Calculated properties

We ran PBEsol on HSE06 geometries on Os_Si in beta-trisilicon tetranitride (charge +1, spin 1/2, about Cs symmetry, nucleus: N with 2 Si at 1.75 Å and 1 Os at 1.96 Å, 1.96 Å from the atom with the most spin) and found that its ¹⁴N Fermi contact hyperfine constant is -3.53 MHz, its ¹⁴N anisotropic hyperfine constant b (A∥ = a + 2b) is 1.34 MHz, its ¹⁴N nuclear quadrupole coupling constant is -2.62 MHz and its atomic spin population (Voronoi partitioning) is 0.032 electrons. When a nearest-neighbor Li_Al–Zn_Al pair in AlN (aluminium nitride) (charge -1, spin 1, about Cs symmetry, nucleus: N with 2 Al at 1.86 Å, 1 Zn at 1.98 Å and 1 Li at 2.15 Å, 3.49 Å from the atom with the most spin) is calculated with HSE06, the ¹⁴N Fermi contact hyperfine constant is 10.2 MHz, the ¹⁴N anisotropic hyperfine constant b (A∥ = a + 2b) is 16.9 MHz, the ¹⁴N nuclear quadrupole coupling constant is 5.47 MHz, the quadrupolar asymmetry parameter η_Q is 0.09, the atomic spin population (Voronoi partitioning) is 0.736 electrons and the l = 0 projected spin population in the atom's PAW sphere is 0.017 electrons. When a nearest-neighbor Al_Ga–Zn_Ga pair in GaN (gallium mononitride) (charge 0, spin 1/2, about C1 symmetry, nucleus: N with 3 Ga at 1.91 to 1.95 Å and 1 Zn at 1.98 Å, 3.34 Å from the atom with the most spin) is calculated with r2SCAN on HSE06 geometries (remark: in a test radical the isotropic part was over 25% off the all-electron value), the ¹⁴N Fermi contact hyperfine constant is 2.94 MHz and the ¹⁴N anisotropic hyperfine constant b (A∥ = a + 2b) is 2.76 MHz. We ran HSE06 on Si on B's site next to a vacancy of B in BN in F-43m (charge -1, spin 1/2, about Cs symmetry, nucleus: N with 2 B at 1.47 Å and 1 Si at 1.62 Å, 2.64 Å from the atom with the most spin) and found that its ¹⁴N Fermi contact hyperfine constant is 5.37 MHz, its ¹⁴N anisotropic hyperfine constant b (A∥ = a + 2b) is 1.90 MHz, its ¹⁴N nuclear quadrupole coupling constant is -2.49 MHz, its quadrupolar asymmetry parameter η_Q is 0.41, its atomic spin population (Voronoi partitioning) is 0.031 electrons and its l = 0 projected spin population in the atom's PAW sphere is 0.002 electrons.